DFT results

At the LAK on r²SCAN geometries level, an O atom (bonded to 3 In and 1 Ga at 1.91 to 2.27 Å) in a-InGaZnO₄ cooled at a rate of 270 × 10¹² K/s (defect-free, melt-quenched sample 6) (remark: such values missed their lab check; a learned potential made the glass; the sign means little, as η is near 1) shows a quadrupole coupling C_Q of ¹⁷O of -2.65 MHz.